Simulation summary

Formula  Space group  Theory  Result
Rb2TaBr5Cl  #107  r2SCAN+rVV10  m_e* in the ab plane 1.9 m0; effective mass of electrons along the crystallographic c axis 1.1 m0
U2O2Cl4F  #65  r2SCAN+U  electron band mass 3.10 m0
YHI  R-3m  r2SCAN+rVV10  nearest-neighbour Y–H distance 2.20 angstrom; nearest-neighbour Y–I distance 3.08 angstrom
C9H9ClO3  P21  r2SCAN+rVV10  single-crystal elastic constant C46 -2.9 GPa
Ra2NH  P-3m1  r2SCAN+rVV10  calculated minimum direct band gap with spin-orbit coupling 1.74 eV
Na4Sc3MoO8  #166  r2SCAN+U  atomic volume 11.7 A^3/atom
NH4CN7  #4  r2SCAN+rVV10 shifted to the HSE06 gap  long-wavelength refractive index 1.78; optical dielectric constant 3.18; RI at 589 nm 1.82; long-wavelength birefringence 0.624; birefringence at 589 nm 0.684; V-number 28
CeCuInS3  Cmcm  r2SCAN  m_e* along a 12 m0; effective mass of electrons along the crystallographic c axis 32 m0
SrC2O4·H2O  P-1  r2SCAN  bulk modulus 33 GPa
C11H13BrN2O  #4  r2SCAN+rVV10 shifted to the HSE06 gap  long-wavelength refractive index 1.72; optical dielectric constant 2.96; RI at 589 nm 1.75; long-wavelength birefringence 0.204; birefringence at 589 nm 0.226; V-number 32
Ca3PtIn3Sn2  #189  r2SCAN  unscreened Drude plasma frequency ħω_p 3.24 eV; lowest-energy plasmon 12.22 eV; Q_LSP (−ε′/ε″) at 633 nm 0.03; solar energy absorption of an opaque layer 44 %; visible light transmission (VLT) through a 10 nm film 19 %; energy width ΔE of the hyperbolic window 0.00 eV
MnNi2CuN  #123  r2SCAN  Drude plasma energy ħΩ_p 2.28 eV; root-mean-square Fermi velocity 2.45 ×10⁵ m/s; resistivity–mean free path product (ρλ) 26.4 ×10⁻¹⁶ Ω m²; minimum plasma energy ħω_p 2.19 eV; max. plasma freq. 2.33 eV; best-axis ρλ 24.4 ×10⁻¹⁶ Ω m²